Q: What does r²SCAN give for HgMg11B18O39 [P3m1]?
A: The mean atomic volume is 9.2 A^3/atom.

Q: What does the study of a defect (r2SCAN+rVV10, against HSE06's band edges) give for a Si atom occupying a P lattice site in BPH [Cm]?
A: The defect formation energy at mid-gap under the most favorable growth conditions is 0.27 eV.

Q: What does RPBE against the same mixture relaxed again give for C54 TiGe2 [Fddd] (compare: mixture)?
A: The RPBE reaction energy for formation from the competing phases is 12 meV/atom.

Task: estimate the r²SCAN result for Sn3InNi4 [Pmmn].
Answer: B_0 121 GPa

Task: estimate the derived from a search for surface states (r2SCAN+rVV10) result for Al2Be3ZnAg2Te8 [P-4] (remark: may differ on a face or cut of like energy).
Answer: surface-to-bulk band gap ratio (semilocal DFT) 87 %

Q: What does GGA-PBEsol give for TcMo2Si [P42/n]?
A: The B_0 is 260 GPa.

Q: What does a learned potential, on slabs that it relaxed and DFT didn't give for RbSbO3 [R-3]?
A: The mean surface energy γ of the equilibrium morphology (slabs relaxed by ML force field, not by DFT) is 0.46 J m-2, the area fraction of the dominant facet family in the Wulff shape (MLIP-relaxed slabs, no DFT relaxation) is 46 %, the flatness of the equilibrium crystal shape from slabs relaxed with a machine-learning potential rather than DFT is 2.14, the elongation of the Wulff polyhedron based on surface slabs relaxed by a machine-learned force field instead of DFT is 1 and the sphericity of the equilibrium crystal shape from slabs relaxed with a machine-learning potential rather than DFT is 0.84.

Task: estimate the r2SCAN+rVV10 result for a needle-like HfSrSe3(100) slab.
Answer: γ_surf 0.70 J m-2

Task: estimate the r²SCAN result for AlGe8 [C2/m].
Answer: energy above the lowest-energy combination of other phases 32 meV/atom and total density of states (TDOS) at E_F 0.03 per eV per atom

Task: estimate the r2SCAN+rVV10 result for a MoWBiKO8(112) slab [I-4].
Answer: γ_surf 0.47 J m-2

Task: estimate the r2SCAN+rVV10 result for Th4Ba2LiRbCO3F12 [Cmmm].
Answer: formation energy per atom -3.86 eV/atom

Q: What does r²SCAN give for TlLa2 [P-6m2]?
A: The modulus of rigidity is 21 GPa and the Young's modulus (Y) is 54 GPa.

Q: What does r²SCAN give for Sn2Co5FeMn2 [I4/mmm]?
A: The mean atomic volume is 14.4 A^3/atom.

Q: What does r²SCAN give for RhAcSi3 [Cmmm]?
A: The modulus of rigidity is 51 GPa and the Young's modulus (Y) is 132 GPa.

Q: What does r2SCAN+D4 give for TiVTe4 [P2/m]?
A: The highest magnetic moment on any atom is 1.70 μB, the volume magnetization μ_0M is 0.11 T, the magnitude of the spin polarisation of the Fermi-level density of states is 45 % and the energetic preference for ferromagnetism over the lowest-lying alternative ordering is 14 meV per magnetic atom.

Q: What does HSE give for LiNd3CuHfS4O28Te4 [P1] (remark: 4f levels left out)?
A: The calculated VBM–CBM gap is 4.24 eV.